HISS gives interstitial H in a non-crystalline In-Ga-Zn mixed oxide (In:Ga:Zn = 2:1:3 by moles of metal) (remark: a learned potential made the glass; not checked against measurements; some of its traps are shallow in r2SCAN, and may ionise in a larger cell) a std. dev. of the charge-state transition level ε(+1/-1) over sites of 0.19 eV and a σ[ε(+1/-1)] over sites, any downhill hops included for each charge state of 0.21 eV.